r2SCAN predicts that SrPt2Al3 (#12) has a states at the Fermi level per eV per atom of its element (Sr 4d) of 0.30, a states at the Fermi level per eV per atom of its element (Pt 5d) of 0.18 and a states at the Fermi level per eV per atom of its element (Al 3p) of 0.32.